DFT results

r2SCAN+rVV10 gives C₁₄H₁₅FN₂O₂S [P1̄, #2] a number of 2p electrons per nitrogen atom in filled states of 3.6, a barycentre of the filled part of the N 2p band referenced to the valence band edge Ev of -5.90 eV, a number of 3p electrons per sulfur atom in filled states of 4.4, a barycentre of the filled part of the S 3p band referenced to the valence band edge Ev of -1.19 eV, a number of 2p electrons per fluorine atom in filled states of 5.2 and a barycentre of the filled part of the F 2p band referenced to the valence band edge Ev of -6.12 eV.

DFT-r2SCAN gives TaNb₂W [F4̄3m, #216] a number of 5d electrons per tantalum atom in filled states of 4.0, a normalized first moment of the occupied Ta 5d projected density of states about EF of -1.83 eV, a number of 4d electrons per niobium atom in filled states of 4.3, a normalized first moment of the occupied Nb 4d projected density of states about EF of -1.82 eV, a number of 5d electrons per tungsten atom in filled states of 4.9 and a normalized first moment of the occupied W 5d projected density of states about EF of -1.90 eV.

DFT-r2SCAN gives TiNbSnB [P6̄m2, #187] a number of 5p electrons per tin atom in filled states of 2.7, a normalized first moment of the occupied Sn 5p projected density of states about EF of -3.30 eV, a number of 2p electrons per boron atom in filled states of 2.5 and a normalized first moment of the occupied B 2p projected density of states about EF of -2.65 eV.

DFT-r2SCAN predicts that LaMg₂Ag₂In₂ [R3̄m, #166] has a number of 5d electrons per lanthanum atom in filled states of 2.1, a normalized first moment of the occupied La 5d projected density of states about EF of -1.69 eV, a number of 4f electrons per lanthanum atom in filled states of 0.1, a normalized first moment of the occupied La 4f projected density of states about EF of -0.98 eV, a number of 4d electrons per silver atom in filled states of 9.8 and a normalized first moment of the occupied Ag 4d projected density of states about EF of -5.10 eV.

DFT-r2SCAN predicts that Na₃Cr₃TaSe₈ [R3̄m, #166] has a number of 3d electrons per chromium atom in filled states of 4.7, a normalized first moment of the occupied Cr 3d projected density of states about EF of -2.93 eV, a number of 5d electrons per tantalum atom in filled states of 3.6, a number of 4p electrons per selenium atom in filled states of 4.8 and a normalized first moment of the occupied Se 4p projected density of states about EF of -3.59 eV.

DFT-r2SCAN gives NaVWO₆ [Cm, #8] a number of 3d electrons per vanadium atom in filled states of 2.9, a barycentre of the filled part of the V 3d band referenced to the valence band edge Ev of -2.78 eV, a number of 5d electrons per tungsten atom in filled states of 3.1, a barycentre of the filled part of the W 5d band referenced to the valence band edge Ev of -3.93 eV, a number of 2p electrons per oxygen atom in filled states of 4.8 and a barycentre of the filled part of the O 2p band referenced to the valence band edge Ev of -2.12 eV.

DFT-r2SCAN predicts that Nb₆PdAu [Pm3̄, #200] has a number of 4d electrons per niobium atom in filled states of 4.2, a normalized first moment of the occupied Nb 4d projected density of states about EF of -2.11 eV, a number of 4d electrons per palladium atom in filled states of 9.0, a normalized first moment of the occupied Pd 4d projected density of states about EF of -4.03 eV, a number of 5d electrons per gold atom in filled states of 9.4 and a normalized first moment of the occupied Au 5d projected density of states about EF of -5.79 eV.

r2SCAN+rVV10 gives ScHfTe₄ [P2/m, #10] a number of 3d electrons per scandium atom in filled states of 1.8, a normalized first moment of the occupied Sc 3d projected density of states about EF of -1.72 eV, a number of 5d electrons per hafnium atom in filled states of 2.8, a number of 5s electrons per tellurium atom in filled states of 1.8, a normalized first moment of the occupied Te 5s projected density of states about EF of -10.47 eV and a number of 5p electrons per tellurium atom in filled states of 4.4.

r2SCAN+rVV10 predicts that Ni(ClO4)2 [R-3] has a number of 3d electrons per nickel atom in filled states of 8.2, a barycentre of the filled part of the Ni 3d band referenced to the valence band edge Ev of -1.40 eV, a number of 3p electrons per chlorine atom in filled states of 1.4, a barycentre of the filled part of the Cl 3p band referenced to the valence band edge Ev of -8.03 eV, a number of 2p electrons per oxygen atom in filled states of 4.7 and a barycentre of the filled part of the O 2p band referenced to the valence band edge Ev of -3.54 eV.

DFT-r2SCAN predicts that ScZrIn [P63/mmc] has a number of 3d electrons per scandium atom in filled states of 1.8, a normalized first moment of the occupied Sc 3d projected density of states about EF of -1.28 eV, a number of 4d electrons per zirconium atom in filled states of 3.1, a normalized first moment of the occupied Zr 4d projected density of states about EF of -1.26 eV, a number of 5s electrons per indium atom in filled states of 1.2 and a normalized first moment of the occupied In 5s projected density of states about EF of -5.87 eV.

DFT-r2SCAN gives Au₂InBi [R3̄m, #166] a number of 5d electrons per gold atom in filled states of 9.6, a normalized first moment of the occupied Au 5d projected density of states about EF of -4.65 eV, a number of 5s electrons per indium atom in filled states of 1.5, a normalized first moment of the occupied In 5s projected density of states about EF of -5.23 eV, a number of 5p electrons per indium atom in filled states of 1.9 and a normalized first moment of the occupied In 5p projected density of states about EF of -3.55 eV.

DFT-r2SCAN predicts that Na2CaCeF8 [I-4m2] has a number of 5d electrons per cerium atom in filled states of 1.1, a barycentre of the filled part of the Ce 5d band referenced to the valence band edge Ev of -2.41 eV, a number of 4f electrons per cerium atom in filled states of 0.8, a barycentre of the filled part of the Ce 4f band referenced to the valence band edge Ev of -1.20 eV, a number of 2p electrons per fluorine atom in filled states of 5.6 and a barycentre of the filled part of the F 2p band referenced to the valence band edge Ev of -1.31 eV.